formula	symmetry	system	method	remark	result	measured
orthorhombic Cl1 Cs2 F3 Pd1	Amm2	-	DD-r2SCANH	-	computed direct band gap 6.624 eV	-
rhombohedral Au1 O2 Rh1	R-3m	[1-100]–[0001] shear strain: +1.8%	BLYP	doubtful	computed direct band gap 0.918 eV	-
rhombohedral cadmium metastannate (CdSnO3)	R-3	under an applied pressure of 10 GPa	GW (G0W0 from r2SCAN)	-	computed direct band gap 3.301 eV	CdSnO3 (ilmenite, R-3) at ambient pressure: band gap = 3.07 eV
rock-salt CsCl	Fm-3m	-	HSE06@PBE	-	computed direct band gap 6.352 eV	CsCl (Pm-3m): band gap = 8.3 eV
monoclinic Al1 Cl6 Sb1	C2/m	+1% equibiaxial strain in (010)	TASK	-	computed direct band gap 4.699 eV	-
Cd6TeS5	P31m	-	PBE0	-	computed direct band gap 2.578 eV	-
trigonal Cd2 Mg6 S5 Te3	P3m1	(0001) biaxial strain, ε∥ = +1%, ε⊥ = 0	B3LYP	-	computed direct band gap 1.759 eV	-
C7H3ClN2O2	P-1	+2.25% biaxial strain in the (001) plane, other dimensions held	HSE06+D3	-	computed direct band gap 3.928 eV; mh* (harmonic average over directions) 3.483 m0; elastic strain energy 0.332 meV atom⁻¹; mean in-plane normal stress in the tension-positive convention 0.399 GPa	-